First-principles data

r2SCAN meta-GGA run on lithium calcium germanate (space group I-42m) finished: phononic thermal conductivity κph parallel to the crystallographic a axis at 300 K from the BTE at the r2SCAN level = 8.77 W/(m K), r2SCAN lattice thermal conductivity κL in the b direction at 300 K from the phonon Boltzmann equation = 8.77 W/(m K), c-axis phonon thermal conductivity κph at T = 300 K (Boltzmann transport equation, r²SCAN meta-GGA) = 5.67 W/(m K), phonon mean free path at 50% cumulative lattice thermal conductivity at 300 K (BTE, r2SCAN) = 20.6 nm, direction-averaged phonon thermal conductivity of the isotopically pure crystal at 300 K from the Boltzmann transport equation with r2SCAN = 7.90 W/(m K), relative weight of four-phonon processes in the scattering of heat-conducting phonons at 300 K (r2SCAN Boltzmann transport) = 13.0 %
r2SCAN meta-GGA run on ordered Mg0.25Zn0.75Te (space group P-43m) finished: phononic thermal conductivity κph parallel to the crystallographic a axis at 300 K from the BTE at the r2SCAN level = 11.94 W/(m K), r2SCAN lattice thermal conductivity κL in the b direction at 300 K from the phonon Boltzmann equation = 11.94 W/(m K), c-axis phonon thermal conductivity κph at T = 300 K (Boltzmann transport equation, r²SCAN meta-GGA) = 11.94 W/(m K), phonon mean free path at 50% cumulative lattice thermal conductivity at 300 K (BTE, r2SCAN) = 290.5 nm, direction-averaged phonon thermal conductivity of the isotopically pure crystal at 300 K from the Boltzmann transport equation with r2SCAN = 12.32 W/(m K), relative weight of four-phonon processes in the scattering of heat-conducting phonons at 300 K (r2SCAN Boltzmann transport) = 17.9 %
r2SCAN meta-GGA run on Hf3SnO8 (space group P2) finished: phononic thermal conductivity κph parallel to the crystallographic a axis at 300 K from the BTE at the r2SCAN level = 13.00 W/(m K), r2SCAN lattice thermal conductivity κL in the b direction at 300 K from the phonon Boltzmann equation = 8.48 W/(m K), c-axis phonon thermal conductivity κph at T = 300 K (Boltzmann transport equation, r²SCAN meta-GGA) = 12.72 W/(m K), phonon mean free path at 50% cumulative lattice thermal conductivity at 300 K (BTE, r2SCAN) = 58.5 nm, direction-averaged phonon thermal conductivity of the isotopically pure crystal at 300 K from the Boltzmann transport equation with r2SCAN = 11.48 W/(m K), relative weight of four-phonon processes in the scattering of heat-conducting phonons at 300 K (r2SCAN Boltzmann transport) = 3.0 %
r2SCAN+rVV10 run on ordered ZnTe0.25S0.75 (space group R3m) finished: phononic thermal conductivity κph parallel to the crystallographic a axis at 300 K from the BTE at the r2SCAN level = 12.79 W/(m K), r2SCAN lattice thermal conductivity κL in the b direction at 300 K from the phonon Boltzmann equation = 12.79 W/(m K), c-axis phonon thermal conductivity κph at T = 300 K (Boltzmann transport equation, r²SCAN meta-GGA) = 8.93 W/(m K), phonon mean free path at 50% cumulative lattice thermal conductivity at 300 K (BTE, r2SCAN) = 158.4 nm, direction-averaged phonon thermal conductivity of the isotopically pure crystal at 300 K from the Boltzmann transport equation with r2SCAN = 12.02 W/(m K), relative weight of four-phonon processes in the scattering of heat-conducting phonons at 300 K (r2SCAN Boltzmann transport) = 15.0 %
r2SCAN+rVV10 run on CdZn2Te3 (space group Cc) finished: phononic thermal conductivity κph parallel to the crystallographic a axis at 300 K from the BTE at the r2SCAN level = 6.05 W/(m K), r2SCAN lattice thermal conductivity κL in the b direction at 300 K from the phonon Boltzmann equation = 5.49 W/(m K), c-axis phonon thermal conductivity κph at T = 300 K (Boltzmann transport equation, r²SCAN meta-GGA) = 5.74 W/(m K), phonon mean free path at 50% cumulative lattice thermal conductivity at 300 K (BTE, r2SCAN) = 170.4 nm, direction-averaged phonon thermal conductivity of the isotopically pure crystal at 300 K from the Boltzmann transport equation with r2SCAN = 5.87 W/(m K), relative weight of four-phonon processes in the scattering of heat-conducting phonons at 300 K (r2SCAN Boltzmann transport) = 18.3 %
r2SCAN+rVV10 run on LiGaSe2 (space group Pna21) finished: phononic thermal conductivity κph parallel to the crystallographic a axis at 300 K from the BTE at the r2SCAN level = 7.25 W/(m K), r2SCAN lattice thermal conductivity κL in the b direction at 300 K from the phonon Boltzmann equation = 6.88 W/(m K), c-axis phonon thermal conductivity κph at T = 300 K (Boltzmann transport equation, r²SCAN meta-GGA) = 8.22 W/(m K), phonon mean free path at 50% cumulative lattice thermal conductivity at 300 K (BTE, r2SCAN) = 123.2 nm, direction-averaged phonon thermal conductivity of the isotopically pure crystal at 300 K from the Boltzmann transport equation with r2SCAN = 7.70 W/(m K), relative weight of four-phonon processes in the scattering of heat-conducting phonons at 300 K (r2SCAN Boltzmann transport) = 13.8 %
r2SCAN meta-GGA run on Zn2TeO5 (space group C2/c) finished: phononic thermal conductivity κph parallel to the crystallographic a axis at 300 K from the BTE at the r2SCAN level = 3.33 W/(m K), r2SCAN lattice thermal conductivity κL in the b direction at 300 K from the phonon Boltzmann equation = 2.59 W/(m K), c-axis phonon thermal conductivity κph at T = 300 K (Boltzmann transport equation, r²SCAN meta-GGA) = 4.05 W/(m K), phonon mean free path at 50% cumulative lattice thermal conductivity at 300 K (BTE, r2SCAN) = 13.7 nm, direction-averaged phonon thermal conductivity of the isotopically pure crystal at 300 K from the Boltzmann transport equation with r2SCAN = 3.39 W/(m K), relative weight of four-phonon processes in the scattering of heat-conducting phonons at 300 K (r2SCAN Boltzmann transport) = 15.5 %
r2SCAN meta-GGA run on ZrOSe (space group P213) finished: phononic thermal conductivity κph parallel to the crystallographic a axis at 300 K from the BTE at the r2SCAN level = 8.09 W/(m K), r2SCAN lattice thermal conductivity κL in the b direction at 300 K from the phonon Boltzmann equation = 8.09 W/(m K), c-axis phonon thermal conductivity κph at T = 300 K (Boltzmann transport equation, r²SCAN meta-GGA) = 8.09 W/(m K), phonon mean free path at 50% cumulative lattice thermal conductivity at 300 K (BTE, r2SCAN) = 49.0 nm, direction-averaged phonon thermal conductivity of the isotopically pure crystal at 300 K from the Boltzmann transport equation with r2SCAN = 8.37 W/(m K), relative weight of four-phonon processes in the scattering of heat-conducting phonons at 300 K (r2SCAN Boltzmann transport) = 3.0 %